PtTeSe (space group No. 156) was studied in anisotropic Eliashberg theory in PBEsol, where its anisotropic Eliashberg T_c equals 0.0 K.
GeAsP (space group No. 26) was studied in r²SCAN+rVV10, averaged at 300 K, where its average hole effective mass equals 0.84 m_0.
Within r²SCAN, BaSbSe2F (space group P21/m) is found to have an ε_∞ (r2SCAN) of 8.67.
Within r²SCAN, Sc2TcAg (space group Fm-3m) is found to have a crystallographic density D_x of 6.83 g/cm³, an E_hull (compound itself excluded from the hull) of 71 meV/atom, an atomisation energy per atom of 4.53 eV per atom and a Fermi-level density of states of 0.46 per eV per atom.
Within r²SCAN, Al2Y2Ca (space group No. 65) is found to have a maximum phonon frequency ω_max at the Gamma point (no NAC) of 334 cm-1, a wavenumber of the softest optical phonon of 108 cm-1 and a frequency of Ca vibrating in phase with its periodic images of 128 cm-1.
As2S3 (space group No. 33) was studied in r²SCAN+rVV10, where its magnetic moment equals 0.00 μ_B/atom.
NiMnAs2 (space group No. 164) was studied in r²SCAN, where its maximum magnetic moment on an individual atom equals 3.52 μB, its magnetisation μ_0M equals 0.00 T, its absolute DOS spin polarization at E_F equals 0.0 % and its energy gain of the FM state over the most stable alternative spin configuration equals -75 meV per magnetic atom.
Within r²SCAN+rVV10, K2BF5 (space group No. 12) (spin-restricted) is found to have a formation energy of -3.14 eV per atom.